## CoNiSnO4 in Imma
r²SCAN results
highest spin moment of any atom: 2.630 μ_B

## lithium niobium oxide LiNbO₃ in C2/m, monoclinic, uniaxial strain ∥ [010]: +1%, transverse dimensions constant
GGA-PBEsol results
remark: doubtful
electron effective mass m*: 3.47 mₑ

## YBiSbO4Br in I4/mmm, +1.5% biaxial strain in the (001) plane
GGA-PBEsol results
lattice parameter a: 5.482 Å
c: 17.73 Å
volumetric mass density: 7.026 g/cm³
average nearest-neighbor distance ⟨dNN⟩: 2.335 Å
minimum distance from Y to its nearest neighbors: 2.371 Å
maximum first-shell bond length around yttrium: 2.371 Å

## ordered Hf₀.₅Ti₀.₅VO₄ in C222, orthorhombic, biaxial ε∥ = -0.5%, (010) plane
GGA-PBE results
magnetic moment: 0.17 μ_B/atom

## ordered W₀.₅Mo₀.₅ in Cmmm, orthorhombic, [001] axis strained uniaxially by +1%
GGA-PBEsol results
lowest zone-center optical phonon frequency (negative if imaginary): 139.3 1/cm

## magnesium bismuth oxide MgBi₂O₅ in Cmcm, orthorhombic, at 3 gigapascals
GGA-PBEsol results
volume: 15.1 A^3/atom

## ruthenium nickel silicide RuNi₃Si₈ in Cmmm, orthorhombic
PET-OMat-S (machine-learned potential) results
remark: without LO-TO splitting
highest-frequency Γ mode without LO–TO splitting: 402 1/cm

## Cd3ZnS3Se in Pm, +1.5% uniaxial strain along [010]
GLLB-SC results
harmonic average of the effective mass of holes over crystal directions: 0.387 mₑ

## zirconium lead oxide Zr₂PbO₃ in P6̄m2, hexagonal, at 9 gigapascals
PW91 results
volume: 13.9 A^3/atom

## aluminum tantalum nitride Al₃Ta₃N₈ in R3̄m, rhombohedral
PET-OMAD-S (machine-learned potential) results
E_f: -1.17 eV/atom

## silver chromium sulfide AgCrS₂ in R3m, rhombohedral, (0001) plane strained biaxially by +2%, remaining dimensions unchanged
GGA-PBEsol results
lowest zone-center optical phonon frequency (negative if imaginary): 38.15 1/cm

## Co₃Au₃PdZn intermetallic in P4mm, tetragonal
GGA-PBEsol results
magnetic moment: 0.68 μ_B/atom

## cubic perovskite KPbBr3 in Pm-3m
SevenNet-l3i5 (machine-learned potential) results
K0: 19 GPa

## ordered Hg₃P₀.₅As₁.₅ in R3̄m, rhombohedral
LAK results
electronic density of states at the Fermi level N(EF): 0.393 states/eV per atom

## K2ZnH2Br2 in P4/mmm
PBE+D3 results
electron effective mass m*: 0.52 mₑ

## CrMoN2 in P-3m1
GGA-PBEsol results
volumetric mass density: 8.249 g/cm³
average nearest-neighbor distance ⟨dNN⟩: 2.052 Å
lattice parameter a: 2.764 Å
c: 5.353 Å
average distance from the Cr site to its 6 nearest neighbors: 2.020 Å